Computed values

| formula | system | functional | remark | thermodynamically stable charge state across the entire band gap of Si [e] |
|---|---|---|---|---|
| Ge on Si's site near the interface of HfO2/SiO2 on Si(001) | 0.2 Å into the amorphous HfO2 from interface 2, the first interface of SiO2 with HfO2, at a site bonded to 4 O | HISS | one site in one model; shallow levels aren't counted | 0.00 |